r2SCAN predicts that polar orthorhombic (Pca21) HfO2 with Mg on 3.12% of the cation sites and compensating vacancies on 1.56% of the O sites ((111) film at -2% biaxial strain, one quasi-random Hf31MgO63 cell) (remark: not checked against measurements) has a mean static permittivity (at fixed strain) of 20.4, a static permittivity normal to the film (at fixed strain) of 22.1, a mean optical permittivity of 4.65, a static permittivity along the long axis a (at fixed strain) of 18.1, a static permittivity along b (at fixed strain) of 21.5 and a static permittivity along the polar axis c (at fixed strain) of 21.6.

rev-vdW-DF2 predicts that CHCHC on Co(0001) has a shortest bond from adsorbate C to surface Co of 1.85 Å, a longest C-C bond length within the adsorbate of 1.44 Å and a longest C-H bond length within the adsorbate of 1.11 Å.

rev-vdW-DF2//r2SCAN+rVV10 predicts that tetrakis(dimethylamido)hafnium adsorbed on pristine Si–Co–Si trilayer-terminated CoSi2(111) (1.10 nm² cell) (remark: not checked against measurements) has a molecular adsorption energy (negative if bound) of -3.15 eV.

r2SCAN+rVV10 predicts that the reaction Ga(C2H5)3(g) + H* → Ga(C2H5)2* + C2H6(g) (exchange with a surface group; the molecule's C atom bonds to the surface group's H atom, and the rest of the molecule stays on the surface) at a surface N atom on H-passivated AlN(000-1) (H on three top atoms in four, 1.00 nm² cell) (remark: not checked against measurements) has an adsorption energy before reaction (negative if bound) of -1.82 eV, a reaction energy (from the separated reactants to the separated products) of -1.17 eV, a reaction energy (from the separated reactants to the adsorbed products, before desorption) of -1.46 eV and a desorption energy of the gaseous product of 0.30 eV.

r2SCAN gives the (111) ISF in fcc Au0.917Pt0.083 solid solution with random site occupancy (without segregation) (remark: this method missed its lab check) a fault energy of 50.7 mJ/m².

r2SCAN + T-matrix and Boltzmann transport predicts that As on Al's site in alpha-Al2O3 in R-3c (charge -2, As relaxed off the site, no free-carrier scattering, averaged over directions) (remark: this method missed its lab check on dopants that give free carriers; the defect's scattering is probably a little low) has a lattice thermal conductivity at 300 K (1e17 defects/cm³) of 39.5 W/(m K), a lattice thermal conductivity at 300 K (1e18 defects/cm³) of 39.2 W/(m K), a lattice thermal conductivity at 300 K (1e19 defects/cm³) of 36.7 W/(m K), a lattice thermal conductivity at 300 K (1e20 defects/cm³) of 25.6 W/(m K) and a lattice thermal conductivity at 300 K (1e21 defects/cm³) of 11.8 W/(m K).

optB88-vdW//rev-vdW-DF2 gives CH* → C* + H* on C-precovered Rh(111) (4.0 C atoms/nm²) (1.01 nm² cell) (remark: not checked against measurements) a reaction energy (each species adsorbed separately) of 0.79 eV.

ωB97M(2)//PBE0-D3(BJ) gives the gas-phase reaction NiF2 + H2 → NiHF + HF (remark: not checked against measurements; the saddle lies below the separated products; oxidative addition wasn't searched) an activation enthalpy at 298 K (one step, from separated reactants) of 81.1 kJ/mol.